DFT results

Crystal; Case; Functional; Remark; ⁵¹V quadrupolar coupling constant [MHz]
periclase (MgO); vanadium substituting for magnesium, charge 0, spin 3/2, about Oh symmetry, nucleus: V with 6 O at 2.14 Å, part of the defect and with the most spin; DD-PBE0 on HSE06 geometries; not checked against measurements; 0.00